First-principles data

With DFT-HSE06, we obtain for PbHg$_{4}$SeTe$_{4}$ in #44 a theoretical E$_{g}$ of 1.00 eV.
With MACE-MPA-0 (machine-learned potential), we obtain for Ti$_{2}$Zr$_{2}$O in #123 a volume of 16.7 Å³ per atom.